Calculated properties

clean (0001) facet of Ru, reaction [C2H2N3]H* + HfCp(NMe2)3 → [C2H2N3]Hf(C5H5)(NMe2)2* + HNMe2 (HfCp(NMe2)3 = (cyclopentadienyl)tris(dimethylamido)hafnium) at a full inhibitor layer of 1,2,4-triazole (bound by triazole → C2H3N3*; 3.8 per nm²), less one molecule per cell,, slab cell with a surface area of 1.57 nm² / rev-vdW-DF2//r2SCAN+rVV10 (remark: not checked against measurements; the separated products may be too high) / reaction energy including product desorption, relative to the separated reactants: -0.24 eV
SiCl* + H* → HCl* + Si* on Mo(110) / RPBE//rev-vdW-DF2 (remark: not checked against measurements) / surface reaction energy ΔE, each adsorbate in its own cell: 1.78 eV